Compound	Space group	Theory	Remark	Result
orthorhombic WRu3O8	Immm, #71	PET-OMat-S (machine-learned potential)	-	lowest optical phonon frequency at Γ (imaginary shown as negative) -80.84 1/cm
half-Heusler MgCuSb	-	LDA (VWN)	doubtful	average Fermi velocity 6.751 10⁵ m/s